Computed values

Within hybrid DFT (HSE06), a neutral aluminum vacancy in AlGaInP3 (space group Cc, monoclinic) (36-atom supercell, elemental reference states) (remark: doubtful: it includes the strain energy of another functional's geometry) is found to have a formation energy of 5.56 eV. The (010) surface of Au6Ag5Ge (space group C2/m) (8.6 Å film) was studied in DFT (r2SCAN), where its nearest-neighbor distance averaged over all atoms equals 2.751 Å, its separation of the film's two opposite outermost atomic planes equals 7.256 Å and its separation of the closest pair of atoms equals 2.635 Å. Mg substituting for Ag (next to 6 Al and 3 Y) in YAgAl (space group P31m) (1 in 9) was studied in hybrid DFT (HSE06) (remark: doubtful: it includes the strain energy of another functional's geometry), where its substitution energy E_sub equals 0.78 eV. Within MS1, CoIr10Ni (space group Cm, monoclinic) is found to have a density of states N(E) averaged over approximately EF ± 0.4 eV of 1.182 states/eV per atom, an electron spin polarization in an energy window around EF of 0.00 % and a maximum local spin moment of 1.915 μ_B. the Cd3Se3TeZn(010) surface (space group Cm, monoclinic) (6.4 Å thick film) was studied in DFT (r2SCAN), where its ionization potential (IP) equals 5.94 eV. Within DFT (r2SCAN), the (110) surface of GdCu (space group Pm-3m) (14.6 Å film) is found to have a density of states N(E) averaged over approximately EF ± 0.2 eV of 0.811 states/eV per atom, an electron spin polarization in an energy window around EF of 14.51 % and a maximum local spin moment of 7.275 μ_B. Within hybrid DFT (HSE06), the (100) surface of LaAuN (space group P4/nmm) (9.1 Å film) is found to have a density of states N(E) averaged over approximately EF ± 0.2 eV of 0.144 states/eV per atom. A neutral chlorine vacancy in BiCdCl6K (space group P312, trigonal) (27-atom supercell, elemental reference states) was studied in mBEEF (remark: doubtful: it includes the strain energy of another functional's geometry), where its formation energy equals 3.00 eV. Within PET-MAD-S 1.6 (machine-learned potential), Rb4In4PoTe3 (space group Cm) is found to have an incompressibility of 21 GPa. anatase TiO2 (space group I41/amd) was studied in hybrid DFT (HSE06), where its computed max. energy gap near EF equals 3.714 eV and its computed HOMO-LUMO gap equals 3.714 eV. In the lab, it shows a band gap of 3.2 eV (anatase, bulk). Within DFT (PBEsol), SrNbNO2 (space group I4cm) is found to have an incompressibility of 133 GPa. Mg11PtSr (space group C2/m, monoclinic) was studied in DFT-LDA, where its density of states N(E) averaged over approximately EF ± 0.4 eV equals 0.501 states/eV per atom.